Calculated properties

[r2SCAN+rVV10] BiCuInSe4 (R-3m): average volume per atom = 25.7 Å^3/atom